Computed values

Task: estimate the RPBE result for a (221)-oriented surface of Pd13Te2 (P-1, triclinic) (slab: large).
Answer: adsorption energy of OOH by RPBE 4.12 eV